First-principles data

hcp Ir (P63/mmc); MEAM (force field); lowest optical phonon frequency at Γ (imaginary shown as negative): 144.3 1/cm
rhombohedral rhodium(III) sulfide (Rh₂S₃) (R3̄c, rhombohedral); MACE-MPA-0 (machine-learned potential); lowest optical phonon frequency at Γ (imaginary shown as negative): 94.41 1/cm